We ran r2SCAN on La on Hf's site next to P on Si's site in HfSiO4 (space group I41/amd) (in its lowest form at each charge) (remark: the supercell may bias an open shell's anisotropy; not checked against measurements) and found that its linear strain dependence of the formation energy under in-plane biaxial tension on (001), defect charge +1, Fermi level pinned at the valence band edge is -329 meV/%, its dE_f/dε for uniaxial stress ∥ [100] (ε > 0 in tension, q = +1, E_F = E_VBM, min. over orientations) is -170 meV/% and its formation energy change per unit tensile strain under [100] uniaxial stress, highest value over orientations, q = +1, E_F at the valence band maximum is -142 meV/%.
When a Si substitutional on Zr next to a N substitutional on O (SiZr–NO) in baddeleyite (ZrO2) (global-minimum configuration found for each charge state) is calculated with DD-r2SCAN (remark: the supercell may bias an open shell's anisotropy; not checked against measurements), the linear strain dependence of the formation energy under in-plane biaxial tension on (001), defect charge +2, Fermi level pinned at the valence band edge is 76 meV/% and the strain derivative of the defect formation energy under uniaxial tension along [100], charge state +2, Fermi level at the VBM is 70 meV/%.
We ran HSE06 on a Si substitutional on Hf next to a Nb substitutional on Hf (SiHf–NbHf) in monoclinic HfO2 (space group P21/c, monoclinic) (global-minimum configuration found for each charge state) (remark: the supercell may bias an open shell's anisotropy; not checked against measurements) and found that its biaxial strain coefficient of the formation energy, (001) plane, tensile strain positive, charge state q = 0 is 107 meV/% and its slope of defect formation energy vs. axial tensile strain, uniaxial stress in the [100] direction, q = 0 is -36 meV/%.
When a Cd substitutional on Ge (CdGe) in rutile GeO2 (global-minimum configuration found for each charge state) is calculated with r2SCAN (remark: the supercell may bias an open shell's anisotropy; not checked against measurements), the biaxial strain coefficient of the formation energy, (001) plane, tensile strain positive, charge state q = 0 is -148 meV/% and the slope of defect formation energy vs. axial tensile strain, uniaxial stress in the [100] direction, q = 0 is -39 meV/%.